HSEsol gives Y_Zr–F_O in tetragonal ZrSiO₄ [I4₁/amd] (ground-state structure at each charge state q) (remark: not checked against measurements) a relaxation volume (charge +1, Fermi level at the valence band top) of 8.7 Å³ and a relaxation volume (charge +1, Fermi level at the conduction band bottom) of 12.8 Å³.
DFT-r2SCAN predicts that Mg on Si's site next to interstitial H in beta-Si3N4 [P63/m] (in its lowest form at each charge) (remark: the pair may not be bound; not checked against measurements) has a relaxation volume (charge -3, Fermi level at the valence band top) of 14.7 Å³, a relaxation volume (charge -3, Fermi level at the conduction band bottom) of 7.8 Å³, a slope of the formation energy with tensile biaxial strain in the (001) plane (charge -3, Fermi level at the valence band top) of -378 meV/%, a slope of the formation energy with tensile strain under uniaxial stress along [100] (charge -3, Fermi level at the valence band top, minimum over orientations) of -159 meV/% and a slope of the formation energy with tensile strain under uniaxial stress along [100] (charge -3, Fermi level at the valence band top, maximum over orientations) of -44 meV/%.